Calculated properties

Crystal & Symmetry & Case & Method & Remark & Result \\
\hline
gaseous ReOF5 & - & name: pentafluorooxorhenium & binary-encounter-Bethe (BEB) theory on G0W0 levels//ωB97X-D3(BJ) & not checked against measurements & peak total electron-impact ionization cross section 11.2 Å²; electron energy at the peak of the ionization cross section 116 eV \\
interstitial O near the interface of amorphous HfO2 on monolayer WS2 & - & 0.1 Å into the monolayer WS2 from interface 1, bonded to 1 S at charge 0, bonded to 1 H + 1 Hf at charge -2 & r2SCAN+rVV10 & one site in one model; the defect moves or rebonds away from this site; the same calculation in HSE06 missed its lab check & transition level above valence band of monolayer WS2 (0/-2) 0.73 eV \\
Si & - & complex formed by Zn on a lattice site and interstitial Cr, charge +1, spin 3/2, about C3v symmetry, nucleus: Si with 4 Si at 2.34 to 2.40 Å and 1 Cr at 2.57 Å, 2.57 Å from the atom with the most spin, mean of 3 alike & PBEsol on HSE06 geometries & may be spin-contaminated; the isotropic part lacks core polarization & isotropic ²⁹Si hyperfine coupling a 5.30 MHz; axial ²⁹Si hyperfine coupling b (A∥ = a + 2b) 1.37 MHz \\
(1-102) face of alpha-phase Al2O3, hydroxylated to 4.1 terminally bound and 4.1 bridge-bonded OH per nm² & - & surface Al atom (bonded to 6 O; 1.6 Å below the adsorbate-free surface's top heavy atom) beside reacted H2S (split into SH (on Al) and H (on O)), areal coverage of 0.82 per square nanometer & r2SCAN+rVV10 & other products may be lower & shortest bond length Al-O 1.78 Å; longest bond length Al-O 2.04 Å \\
(01-12) surface of InF3 & - & reaction In* + PEt3(g) → In(PEt3)* at a top In atom (originally bonded to 6 F), simulation cell with a 1.17 nm² cross-section parallel to the surface & r2SCAN+rVV10 & not checked against measurements & reaction energy of the ligand's uptake -1.69 eV \\
(10-14) NiCl2 with one additional NiCl2 unit & - & reaction Ni* + 2 Cl* + HI(g) → NiClI(g) + HCl(g) at the added Ni atom (originally bonded to 4 Cl), simulation cell with a 1.44 nm² cross-section parallel to the surface & RPBE//r2SCAN+rVV10 & r2SCAN+rVV10 missed its lab check on which materials etch; its electronic state is in doubt & overall reaction energy per atom removed -0.06 eV \\
gaseous HfCl3(Me-amd) & - & name: trichloro(N,N'-dimethylacetamidinato)hafnium & binary-encounter-Bethe (BEB) theory on G0W0 levels//ωB97X-D3(BJ) & not checked against measurements & total electron-impact ionization cross section at 70 eV 29.6 Å²; total electron-impact ionization cross section at 100 eV 28.6 Å²; total electron-impact ionization cross section at 200 eV 22.5 Å²; total electron-impact ionization cross section at 500 eV 13.1 Å²; total electron-impact ionization cross section at 1000 eV 7.88 Å² \\
tetragonal ordered Mg0.5Zn0.5Se & P-4m2 & Zn-site Ti, atomically ordered alloy & r2SCAN+rVV10 with HSE06 band edges & this method missed its lab check on levels & zero phonon line (hole capture at charge 0) 1.86 eV; relaxation energy (hole capture at charge 0) 0.41 eV; mean phonon energy (hole capture at charge 0) 27 meV; lower bound on the Huang Rhys factor (hole capture at charge 0) 14.9; classical barrier to nonradiative capture (hole capture at charge 0) 1.30 eV; emission width at 300 K (hole capture at charge 0) 0.36 eV \\
missing O atom near the interface of an Al2O3 film on Al0.25Ga0.75N(0001) & - & 3.1 Å into amorphous Al2O3 from interface 1 (Ga face, (0001), of Al0.25Ga0.75N), site bonded to 3 Al & TASK & one site in one model; a metastable level in HSE06; the same calculation in HSE06 missed its lab check & transition level above valence band of Al0.25Ga0.75N (+1/0) 2.38 eV \\
interstitial H in amorphous In-Hf-Zn oxide (In:Hf:Zn = 3:1:2) & - & 145-atom sample no. 2 & HSE06 (relaxed in HSE06) + transition-state theory with r2SCAN prefactors & a learned potential made the glass; the activation energy is too high, to judge by measurements on In-Ga-Zn oxides & log10 of the defect's diffusivity in cm²/s (charge +1, at 100 °C) -16.2; log10 of the defect's diffusivity in cm²/s (charge +1, at 200 °C) -12.9; log10 of the defect's diffusivity in cm²/s (charge +1, at 300 °C) -10.8; log10 of the defect's diffusivity in cm²/s (charge +1, at 400 °C) -9.4 \\
glassy HfOF2 & - & reaction Hf* + 4 F* + 2 SiH4(g) → Hf vacancy + HfH2F2(g) + 2 SiH3F(g) at a top Hf atom (originally bonded to 6 F), simulation cell with a 1.39 nm² cross-section parallel to the surface & HSE06-D3(BJ)//r2SCAN+rVV10 & r2SCAN+rVV10 missed its lab check on which materials etch; one site of one small amorphous model & overall reaction energy per atom removed 4.65 eV \\
(101) surface of α-cristobalite SiO2 with 4.9 Q³ silanols per nm² & - & reaction Zn-O-H* + LaCp3 → Zn-O-La(C5H5)2* + CpH (next cycle's ligand exchange; following O-H* + ZnMe2 → O-ZnMe* + CH4 and then O-ZnMe* + H2O → O-Zn(OH)* + CH4; the grafted Zn is bonded to one O and one OH of the surface), calculated in a cell of 1.63 square nanometers & r2SCAN+rVV10 & not checked against measurements; includes a rearrangement of the surface; other bonds change too & adsorption energy before reaction (negative if bound) -1.66 eV \\
bare Mo(110) & - & band of the in-plane vibration of H bonded to three Mo (mixed with the bend of CH bonded to two C and Mo; the higher in wavenumber of 2 such; one mode per cell) at the reacting site after the step C5H5* → C5H4* + H* (earlier: Cp is adsorbed alone), 1.1 nm² cell & r2SCAN+rVV10 & the product may have lower forms & share of the named motion in the band 47 % \\
Hf(NEtMe)4 adsorbed on Ge(100)-(2×1), with one Cl on each dimer atom & - & coverage 0.39 per nm², intact & HSE06-D3//r2SCAN+rVV10 & not checked against measurements; the gap nearly closes, so it's sensitive to the cell and method; at best metastable, as a reacted form is lower in r2SCAN+rVV10 & adsorption energy (negative if bound) -0.71 eV \\
dimerized (100) face of Si0.5Ge0.5, each dimer carrying OH on its silicon atom and H on its germanium atom, with the OH groups zigzagging from side to side along the row & - & surface Si atom (bonded to 3 Ge, and to O of the adsorbate; 2.7 Å below the adsorbate-free surface's top heavy atom) beside reacted N2O (split into N2 (with no bond to the surface) and O (on Si)), areal coverage of 0.82 per square nanometer & HSE06 ΔSCF on r2SCAN+rVV10 geometries & one random arrangement of the alloy; other products may be lower & core-level Si 2p3/2 binding energy (from the vacuum level of the adsorbate-free surface, calibrated to one measured line) 104.58 eV; core-level Si 2p3/2 binding-energy shift (relative to the substrate's own line) 0.85 eV \\
CH3C* dissociation to CH2C* and H* on NiSi(010) with mixed Ni/Si termination (indexed with b < a < c) & - & - & rev-vdW-DF2 & - & C-H distance in the transition state (breaking bond) 1.54 Å; magnitude of the transition state's imaginary frequency (rigid slab) 860 cm-1; net Bader charge on the adsorbate in the transition state -1.46 e; zero-point correction to the forward barrier -0.14 eV \\
amorphous Ga-Zn oxide (Ga:Zn = 1:1) & - & O atom (bonded to 2 Ga and 1 Zn; 2.75 Å from the defect) at an O vacancy with one H 2.2 Å away (charge -1; as H on metal; the missing O was bonded to 1 Ga and 3 Zn; the metals nearest to the vacant site are Zn at 1.5 Å, Zn at 1.9 Å, Zn at 2.1 Å, Ga at 2.3 Å and Ga at 3.4 Å) & r2SCAN & such values missed their lab check; a learned potential made the glass; the structure isn't a minimum in HSE06; metals trap two of the electrons & quadrupole coupling C_Q of ¹⁷O 5.12 MHz; field-gradient asymmetry η 0.88 \\
GaN & - & complex formed by Ga-site Cd and Ga-site Si, charge 0, C1 symmetry, local vibrational mode: the 2nd highest of 10 found about its light atoms, mainly a stretch of N-Si & HSE06 at r2SCAN's lattice & the defect has a further local mode, which wasn't calculated; may lie within the host's longitudinal optical band & harmonic wavenumber 787 cm-1 \\
elementary step CH3C(CH)CH2* → CH3CCH2* + CH* over Al/Cu-terminated η2-CuAl(001) with lattice axes ordered b < c < a & - & - & rev-vdW-DF2 & not checked against measurements & reaction energy (each species adsorbed separately) 0.86 eV \\
cubic SrF2 & Fm-3m & cubic fluorite phase, [111] tensile loading, zero lateral and shear stresses & r2SCAN & - & true tensile stress (at 1% tensile strain) 0.84 GPa; true tensile stress (at 2.5% tensile strain) 2.05 GPa; true tensile stress (at 5% tensile strain) 3.85 GPa; true tensile stress (at 7.5% tensile strain) 5.28 GPa; true tensile stress (at 10% tensile strain) 6.29 GPa; true tensile stress (at 12.5% tensile strain) 6.91 GPa \\
one adsorbed rhodium atom at a step with a triangular microfacet (B type) on the (111) surface of gold & - & - & transition-state theory on r2SCAN+rVV10 & this method missed its lab check on barriers; the adatom is metastable, as it's lower once it enters or rearranges the surface; functionals disagree on its spin; only a scale, as the barrier is under 3 kT & rate per path of hopping on the terrace (250 °C) 1.6e+11 s⁻¹; rate per path of hopping on the terrace (400 °C) 2.7e+11 s⁻¹ \\
W on Ga's site near the interface of amorphous Al2O3 on β-Ga2O3(-201) & - & β-Ga2O3, d = 2.3 Å from interface 1 & TASK & one site in one model & transition level above valence band of β-Ga2O3 (+3/+2) 2.02 eV; transition level above valence band of β-Ga2O3 (+2/+1) 2.17 eV; transition level above valence band of β-Ga2O3 (+1/0) 3.37 eV \\
polar orthorhombic HfO2 (space group 29) with cation-site Ba at 6.25% and compensating O vacancies on 3.12% of the O sublattice & - & (111) layer strained biaxially by 0%, random alloy modelled by a single Hf30Ba2O62 SQS, no domain walls, long axis as 1 and polarization direction as 3, fluorite taken as the nonpolar reference & PBEsol & not checked against measurements & piezoelectric constant e33 -1.45 C/m²; piezoelectric constant e31 -1.56 C/m²; piezoelectric constant e32 -1.77 C/m²; piezoelectric constant e15 -0.33 C/m²; piezoelectric constant e24 0.46 C/m² \\
amorphous InGaZnO4 & - & H atom (of a hydroxyl; nearest O at 0.992 and 1.67 Å; its O has Ga at 1.88 Å (which has 4 O), In at 2.23 Å (6 O)) at interstitial H (charge +1; as a hydroxyl; nearest metals Ga at 2.5 Å, Ga at 2.5 Å, In at 2.8 Å, In at 2.8 Å and Ga at 3.2 Å) & HSE06 on r2SCAN geometries & such values missed their lab check, which had only other elements; a learned potential made the glass; includes a lasting rearrangement of the glass & quadrupole coupling C_Q of ²H 0.209 MHz; field-gradient asymmetry η 0.09 \\
a-InGaZnO (In:Ga:Zn = 1:3:2) & - & In atom (bonded to 5 O; 2.63 Å from the defect) at interstitial H (charge +1; as a hydroxyl; nearest metals Ga at 2.4 Å, In at 2.6 Å, Ga at 2.7 Å, Zn at 2.9 Å and Ga at 3.2 Å) & r2SCAN & such values missed their lab check, which had only other elements; a learned potential made the glass & quadrupole coupling C_Q of ¹¹⁵In -347 MHz; field-gradient asymmetry η 0.04 \\
the aqueous reaction H3PO4 + Si(OH)3(NHSiF3) → Si(OH)3(NH2) + SiF3(OP(O)(OH)2) & - & undissociated molecules at 1 mol/L in pure water, no explicit solvent & LC-ωPBE-D3(BJ)/SMD//B3LYP-D4 & checked against only a few measurements & Gibbs energy of reaction at 25 °C -5.2 kJ/mol \\
hexagonal TaB2 & P6/mmm & vacancy-mediated migration of Ti, substituting for Ta, as a complex with a vacant Ta site & r2SCAN & this method missed its lab check; the ideal crystal is unstable in this method & activation energy of diffusion at a fixed vacancy concentration 6.29 eV \\
reaction AlH3I(a) + Cu(a) → AlH2I(a) + CuH(a) on Al/Cu-terminated (101) θ-CuAl2 & - & - & harmonic transition-state theory on optB88-vdW//rev-vdW-DF2 & the same calculation in rev-vdW-DF2 missed its lab check on barriers & log10 of the forward rate constant in s⁻¹ (200 °C, per site at unit coverages) 9.4; log10 of the forward rate constant in s⁻¹ (300 °C, per site at unit coverages) 10.1; log10 of the forward rate constant in s⁻¹ (400 °C, per site at unit coverages) 10.6; log10 of the backward rate constant in s⁻¹ (300 °C, per site at unit coverages) 9.6 \\
aqueous [TiF3(OH)2]²⁻ & - & trigonal bipyramidal, doublet & ωB97M-V/SMD//B3LYP-D4 with 12 explicit outer waters & - & total intrinsic atomic orbital charge on the outer waters -0.56 e \\
Al at the Σ9 (114)[1-10] symmetric tilt grain boundary in bcc W & - & 1.17 solute atoms per nm² & PBEsol & the same calculation in r2SCAN missed its lab check & segregation energy from its most stable site in bulk W (negative if bound) (most stable site) -0.63 eV \\
cubic BN & - & complex formed by N-site O and a B-site vacancy, charge q = 0, electron spin 1, symmetry ≈ C_3v & PBEsol on HSE06 geometries & - & net spin on all the B atoms 0.04 electrons; net spin on all the N atoms 1.96 electrons; net spin on all the O atoms 0.01 electrons \\
bare Ru(0001) & - & band of the symmetric C-H stretch of CH3 bonded to In (2 modes per cell) at the reacting site after the step InMe3 → InMe2* + Me*, 1.0 nm² cell & PBEsol & the product may have lower forms & mean length of the stretching bonds 1.101 Å \\